YTlSTe [R3m] by rSCAN => computed direct gap Eg,dir 2.482 eV
hexagonal cadmium selenide, under biaxial strain of -1% in the (10-10) plane by HSE06 => computed direct gap Eg,dir 1.581 eV [expt.: unstrained CdSe (P63mc): band gap 1.7 eV (300 K)]